HISS gives substitutional Hf on an Al site near the amorphous HfO2/amorphous Al2O3 interface (0.4 Å into the amorphous Al2O3 from interface 1, at a site bonded to 5 O) (remark: one site in one model; shallow levels aren't counted) an energetically favored charge state with the Fermi level at the top of the valence band of amorphous HfO2 of 1 e and a stable charge q with the Fermi energy at the amorphous HfO2 conduction-band edge of -1 e.